First-principles data

Calculations on tetragonal NaMgAs (sodium magnesium arsenide) [P4/nmm] with Boltzmann equation in r2SCAN yield a share of the lattice thermal conductivity that is tunnelling between modes at 300 K by the Boltzmann equation in r2SCAN of 6 %, a mean lattice thermal conductivity in r2SCAN at 300 K of 2.37 W/(m K), a ratio of the best direction's lattice thermal conductivity to the worst's at 300 K by the Boltzmann equation in r2SCAN of 1.87, a lattice thermal conductivity in its worst direction at 300 K by the Boltzmann equation in r2SCAN of 1.50 W/(m K) and a mean width of the phonons, as a share of their frequency, at 300 K by the Boltzmann equation in r2SCAN of 5.4 %.